Formula & Symmetry & Case & Functional & Remark & Result \\
\hline
Pd$_5$Ni intermetallic & No. 164 & (10-10) face, 9.6 Å film & WC & - & near-Fermi-level density of states (DOS, window half-width ≈ 0.2 eV) 1.800 states/eV per atom; spin polarisation near the Fermi level -49.03 %; largest local spin magnetic moment μ$_{spin}$ 0.954 Bohr magnetons \\
Na$_2$MnCl$_4$ (sodium manganese chloride) & No. 55 & (010) face, 17.6 Å film & DFT-PBEsol & - & ionization potential 5.17 eV \\
VCrB$_4$ (vanadium chromium boride) & No. 71 & - & MACE-MPA-0 (machine-learned potential) & - & volume per atom 7.6 Å³ per atom \\
Li$_2$ClF & No. 123 & (110) face, 11.9 Å film & HSE06@PBE & doubtful: the cells may differ in a second way, such as a distortion that only some of them made, so their differences needn't come from the stated change & computed bandgap energy 7.73 eV \\
VTi$_3$Si$_4$ (vanadium titanium silicide) & No. 47 & - & DFT-r2SCAN & - & near-Fermi-level density of states (DOS, window half-width ≈ 0.4 eV) 0.582 states/eV per atom \\
ordered Sc$_{0.5}$Al$_{0.5}$N & No. 160 & neutral aluminum-site vacancy, 28-atom cell & DFT (LDA) & doubtful & largest local spin magnetic moment μ$_{spin}$ 0.465 Bohr magnetons \\
Ga$_2$AlP$_3$ (gallium aluminum phosphide) & No. 156 & neutral gallium-site vacancy (site 3 of 4), 48-atom cell & MS2 & - & largest local spin magnetic moment μ$_{spin}$ 0.203 Bohr magnetons \\
L10 CoPt & P4/mmm & (110) surface, 9.4 Å film & revPBE & - & total magnetic moment per atom 1.17 μB/atom \\
PtTe$_2$ (platinum ditelluride) & No. 164 & (10-10) face, 7.0 Å film & WC & doubtful: it includes the strain energy of another functional's geometry & surface energy σ 0.55 J/m^2 \\
Zr$_2$As$_3$Se & No. 99 & neutral arsenic-on-selenium antisite, 24-atom cell & DFT-PBE & - & near-Fermi-level density of states (DOS, window half-width ≈ 0.4 eV) 0.252 states/eV per atom \\
2H-vanadium(IV) sulfide & No. 194 & 2D slab, 1 layer & PBE+D3(BJ) & - & E$_{vac}$ − E$_{CBM}$ 5.90 eV \\
W (wolfram) & - & (110)-oriented film, about 11 Å thick, with Mo for the outermost W & DFT-PBEsol & - & avg. NN distance r$_{NN}$ 2.657 Å; vertical height h between the lowest and highest atoms 8.720 Å; distance from a substituent to the closest unsubstituted atom of the slab 2.639 Å \\
ε-FeSi-type nickel monosilicide & - & - & DFT (LDA) & - & near-Fermi-level density of states (DOS, window half-width ≈ 0.4 eV) 0.375 states/eV per atom \\
NbAs (niobium monoarsenide) & No. 109 & - & AM05 & doubtful: it includes the strain energy of another functional's geometry & enthalpy of formation -0.75 eV/atom \\
BaSrZrTiO$_6$ & No. 216 & - & DFT-r2SCAN & - & Γ-point frequency of the computational cell's topmost phonon branch 814.2 cm^-1 \\
Ti$_3$NbLi$_4$ intermetallic & No. 229 & - & DFT-PBEsol & - & bulk modulus B$_0$ 67 GPa \\